Simulation summary

A neutral germanium vacancy defect (Vac_Ge) in Sc3ZnAl3Ge2 (scandium zinc aluminum germanide) in P31m, no. 157 (cell size N_atoms = 27) was studied in r2SCAN, where its density of states within about 0.4 eV of the Fermi level equals 0.507 states/eV per atom.
Within LDA, the (010) surface of Ba3Ag4Sn2 in C2/m (4.8 Å film) is found to have a density of states within about 0.2 eV of the Fermi level of 0.556 states/eV per atom.